Simulation summary

- In-Ga-O in the amorphous phase (In:Ga at. ratio 3:1), In atom (neighbours O at 2.06, 2.08, 2.10, 2.19 and 2.20 Å; nearest metal Ga at 3.24 Å; 2.18 Å from the defect) at an O vacancy (charge +2; the missing O was bonded to 4 In; nearest metals In at 2.2 Å, In at 2.4 Å, In at 2.7 Å, In at 2.7 Å and In at 3.3 Å): r2SCAN (remark: not checked against measurements; a learned potential made the glass; includes a lasting rearrangement of the glass; without the cell's charged background, about 0.2 eV higher per unit of positive charge; with the core hole its sign may differ) In 1s binding energy shift without final-state effects, relative to the In average in the defect-free film 0.45 eV, defect-induced initial-state shift in the In 1s binding energy of the same atom 0.40 eV